the (10-10) Cu7Si surface [No. 187] was studied in r2SCAN meta-GGA, where its surface energy γ equals 1.43 J/m^2.
Within r²SCAN+rVV10, the (1 0 1) KAgSn3 surface [No. 107] is found to have a surface energy γ of 0.56 J/m^2.
Within r2SCAN meta-GGA, the (1 1 0) La3Ni3Si7 surface [No. 38] (non-spin-polarized) is found to have a surface energy γ of 1.35 J/m^2.
The (001) surface of Zr3As [P42/n] was studied in r2SCAN meta-GGA, where its surface energy γ equals 1.75 J/m^2.
the (0 1 -1) Y15Ag16InSe32 surface [No. 1] was studied in r2SCAN meta-GGA (remark: perhaps lowered by a distortion), where its surface energy γ equals 0.57 J/m^2.
the (1 1 0) Ca8Mg8(NO4)(AsO4)7F8 surface [No. 5] was studied in r2SCAN meta-GGA, where its surface energy γ equals 0.94 J/m^2.
the (0 1 0) HfZrCuSi4 surface [No. 63] was studied in r2SCAN meta-GGA, where its surface energy γ equals 1.82 J/m^2.
the (1 0 7) FeCo6 surface [No. 139] was studied in r2SCAN meta-GGA, where its surface energy γ equals 2.52 J/m^2.
the (1 -1 0) La8LuSc7O24 surface [No. 2] was studied in r2SCAN meta-GGA, where its surface energy γ equals 1.25 J/m^2.
Within r2SCAN meta-GGA, the (211) surface of Dy2Ir2Sn [P4/mbm] (remark: perhaps lowered by a distortion) is found to have a surface energy γ of 1.13 J/m^2.
the (0 1 1) Y2NiRh4B4 surface [No. 69] (non-spin-polarized) was studied in r2SCAN meta-GGA, where its surface energy γ equals 1.92 J/m^2.
Within r2SCAN meta-GGA, the (1 1 1) Ti6Al2C surface [No. 225] is found to have a surface energy γ of 2.01 J/m^2.
Within r2SCAN meta-GGA, the (0 1 0) Lu3Ir3Ga8 surface [No. 71] is found to have a surface energy γ of 1.43 J/m^2.
the (01-18) PbInO2 surface [No. 166] was studied in DFT-LDA, where its surface energy γ equals 0.68 J/m^2.
Within r2SCAN meta-GGA, the (1 1 0) AgMg2AlSe4 surface [No. 31] is found to have a surface energy γ of 0.38 J/m^2.
Within r2SCAN meta-GGA, the (11-22) surface of NdHfSbO6 [P312] is found to have a surface energy γ of 1.18 J/m^2.